Simulation summary

When cubic W3Au (Pm-3n) is calculated with GGA-PBEsol, the ΔH_f is 0.30 eV atom⁻¹.